Formula & Symmetry & Case & Functional & Remark & Result \\
\hline
cubic ZnS & - & under biaxial strain of -0.5% in the (001) plane & Stillinger-Weber (force field) & - & strain energy 0.275 meV/atom; avg. in-plane stress (+ = tension) -0.456 GPa \\
monoclinic W$_3$GeSi$_5$ & Cm & strained +4.5% in shear between [001] and [010] & DFT-PBE & - & strain energy 17.39 meV/atom; σ$_{shear}$ 8.784 GPa \\
cubic IrSi & P2$_1$3 & +1% [001] uniaxial strain & DFT (LDA) & - & strain energy 1.029 meV/atom; uniaxial stress σ (positive in tension) 2.501 GPa \\
W2MoSi6 & C222 & +1.5% biaxial strain in the (100) plane & DFT-PBEsol & - & strain energy 9.399 meV/atom; avg. in-plane stress (+ = tension) 7.424 GPa \\
diamond (C) & - & (001) in-plane biaxial strain of +1%, no out-of-plane cell relaxation & PET-MAD-S 1.6 (machine-learned potential) & - & strain energy 3.741 meV/atom; avg. in-plane stress (+ = tension) 10.63 GPa \\
tetragonal In$_2$PAs & P$\bar{4}$m2 & strained +4.5% in shear between [110] and [001] & GFN1-xTB (tight binding) & - & strain energy 4.052 meV/atom; σ$_{shear}$ 1.083 GPa \\
monoclinic NaCoZr$_2$F$_{11}$ & C2/m & +1% [010] uniaxial strain & PET-OMat-S (machine-learned potential) & - & strain energy 0.549 meV/atom; uniaxial stress σ (positive in tension) 1.182 GPa \\
monoclinic Zr$_2$TiPtSi$_4$ & Pm & under biaxial strain of +2% in the (001) plane & PET-MAD-S 1.6 (machine-learned potential) & - & strain energy 5.788 meV/atom; avg. in-plane stress (+ = tension) 2.652 GPa \\
orthorhombic Si$_2$GeO$_6$ & C222 & -0.8% [100] uniaxial strain & DFT-PBE & - & strain energy 0.404 meV/atom; uniaxial stress σ (positive in tension) -0.943 GPa \\
tetragonal MnPtCo$_6$ & P4/mmm & strained +1.12% in shear between [001] and [100] & PET-OMat-S (machine-learned potential) & not the ground state & strain energy 0.544 meV/atom; σ$_{shear}$ 1.328 GPa \\
ZnCd3Se4 & I-42m & -0.8% uniaxial strain along [110] & DFT (LDA) & - & strain energy 0.158 meV/atom; uniaxial stress σ (positive in tension) -0.286 GPa \\
CsCl-type RbI & Pm$\bar{3}$m & under biaxial strain of +1% in the (001) plane & PET-MAD-S 1.6+D3(BJ) (machine-learned potential) & - & strain energy 0.867 meV/atom; avg. in-plane stress (+ = tension) 0.343 GPa \\
hexagonal Cs$_2$Zn$_2$Cl$_3$Br$_3$ & P$\bar{6}$m2 & (10$\bar{1}$0) in-plane biaxial strain of +2.4%, no out-of-plane cell relaxation & DFT-PBE & - & strain energy 3.356 meV/atom; avg. in-plane stress (+ = tension) 0.782 GPa \\
TaMo & Cmmm & +2.25% biaxial strain in the (100) plane, other dimensions held & EAM (force field) & - & strain energy 25.83 meV/atom; avg. in-plane stress (+ = tension) 10.43 GPa \\
GaAlAs2 & P3m1 & +1.5% biaxial strain in the (0001) plane, other dimensions held & PET-OMAD-S+D3(BJ) (machine-learned potential) & - & strain energy 5.191 meV/atom; avg. in-plane stress (+ = tension) 2.459 GPa \\
Mo$_2$SSe$_3$ & - & sheet, +1.5% uniaxial strain along the shortest lattice vector & Stillinger-Weber (force field) & - & strain energy 2.095 meV/atom; uniaxial stress (tension positive) 1.442 N/m \\